DFT results

| Crystal | Symmetry | Theory | net magnetization [μB per atom] |
|---|---|---|---|
| Na2GeTeO6 | P2_1/c, No. 14 | DFT-r2SCAN | 0.00 |
| La2Pd2O5 | P4_2/m, No. 84 | DFT-r2SCAN | 0.00 |